Calculated properties

At the LDA level, a (10-10)-cut slab of PTe2Y3 (approximately 11 Å thick, indexed in the unit cell of the ordered structure) shows an E_vac − E_F of 3.57 eV.

At the TASK level, the Ge2MoW(11-20) surface (#187) (11.1 Å thick film) shows an E_vac − E_F of 4.30 eV.

At the r2SCAN level, the AsNpTe(100) surface (#129) (8.1 Å thick film) (remark: doubtful: the cell isn't fully relaxed) shows an E_vac − E_F of 4.44 eV.

At the WC level, the MgSc4Y5(110) surface (#123) (7.3 Å thick film) shows an E_vac − E_F of 2.29 eV.

According to optPBE-vdW, a (010)-cut slab of As3Fe2Ti4 (~11 Å thick ({10-10} of the parent hexagonal lattice), outermost Ti replaced by Hf) has an E_vac − E_F of 4.04 eV.

According to BEEF-vdW, the L21 CeCu2In(110) surface (9.4 Å thick film) (remark: doubtful) has an E_vac − E_F of 3.39 eV.

Experiment gives Hf (P63/mmc) a work function of 3.62 eV. At the r2SCAN level, the hcp hafnium metal(0001) surface (10.0 Å thick film) shows an E_vac − E_F of 4.50 eV.

According to r2SCAN, the Pb2S3Sn(001) surface (#71) (18.6 Å thick film) (remark: doubtful) has an E_vac − E_F of 3.76 eV.

At the LDA level, the Fe2MnNi3(100) surface (#12) (3.7 Å thick film) shows an E_vac − E_F of 4.21 eV.

According to HSE06, the La2Pd6Zn(10-10) surface (#164) (9.9 Å thick film) (remark: doubtful) has an E_vac − E_F of 3.14 eV.

At the r2SCAN level, a (110) film of RhPt4 (about 9 Å thick ({210} on the underlying cubic axes), with Pd for the outermost Pt) shows an E_vac − E_F of 4.92 eV.

At the mTASK level, the Al4PdSi(11-20) surface (#166) (4.2 Å thick film) shows an E_vac − E_F of 4.29 eV.

At the vdW-DF2 level, the (100) surface of ZrCoGe (P4/nmm) (13.3 Å film) shows an E_vac − E_F of 4.13 eV.

At the r2SCAN level, the (111) surface of TmPt3 (Pm-3m) (4.7 Å film) shows an E_vac − E_F of 4.10 eV.

According to r2SCAN, the As2Sc3Se(100) surface (#71) (7.6 Å thick film) has an E_vac − E_F of 3.67 eV.

At the r2SCAN+D3(BJ)-ATM level, the Ca3GeIn3Pd2(10-10) surface (#189) (13.1 Å thick film) shows an E_vac − E_F of 3.08 eV.

According to r2SCAN, the (110) surface of Fe3Ge (Fm-3m) (6.0 Å film) has an E_vac − E_F of 4.61 eV.

At the PBEsol level, the PSb2Y3(110) surface (#139) (11.9 Å thick film) shows an E_vac − E_F of 4.18 eV.

At the r2SCAN level, the InPd2Zn(110) surface (#225) (6.7 Å thick film) shows an E_vac − E_F of 4.59 eV.

At the r2SCAN level, the NbTa7(100) surface (#139) (4.6 Å thick film) shows an E_vac − E_F of 4.63 eV.

At the PBEsol level, the Se2Zr3(100) surface (#139) (3.7 Å thick film) shows an E_vac − E_F of 3.46 eV.

According to r2SCAN, the NbTi(101) surface (#129) (11.6 Å thick film) has an E_vac − E_F of 3.76 eV.

According to HSE06, the NbSiV(001) surface (#62) (7.9 Å thick film) has an E_vac − E_F of 4.17 eV.

At the LDA level, the Ge2HfNi(100) surface (#31) (5.8 Å thick film) shows an E_vac − E_F of 4.28 eV.